{"compound": "amorphous SiO2 with 4.1 OH/nm²", "system": "Mo(C6H6)2 adsorbed on a full inhibitor layer of bis(dimethylamino)dimethylsilane (bound by SiMe2(NMe2)2 + H* → SiC4H12N* + C2H7N; 2.1 per nm²), less one molecule per cell,, slab cell with a surface area of 1.45 nm²", "method": "r2SCAN+rVV10", "remark": "one patch of a glass that a learned potential made; the reference layer relaxed to a lower form; the slab has a lower form", "d_min(H_molecule–O_surface) [Å]": 2.47, "vertical distance of the precursor's Mo above the undisturbed layer's highest heavy atom [Å]": 0.1, "net Bader charge of the adsorbed molecule [e]": 0.02}
{"compound": "amorphous Al2O3 with 7.2 OH/nm²", "system": "H2O adsorbed on a full inhibitor layer of butylphosphonic acid (bound by BuPO3H2 + OH* → PC4H10O3* + H2O; 5.4 per nm²), slab cell with a surface area of 1.11 nm²", "method": "r2SCAN+rVV10", "remark": "one patch of a glass that a learned potential made; the reference surface relaxed to a lower form; the slab has a lower form", "d_min(H_molecule–O_surface) [Å]": 1.79, "net Bader charge of the adsorbed molecule [e]": -0.01}
{"compound": "amorphous Si3N4 with 4.3 NH2 and 4.3 NH per nm²", "system": "H2O adsorbed on a full inhibitor layer of HCOOH (bound by HCOOH + NH2* → CHO2* + NH3; 4.3 per nm²), 1.16 nm² cell", "method": "r2SCAN+rVV10", "remark": "one patch of a glass that a learned potential made; the slab has a lower form", "d_min(H_molecule–O_surface) [Å]": 1.88, "net Bader charge of the adsorbed molecule [e]": 0.00}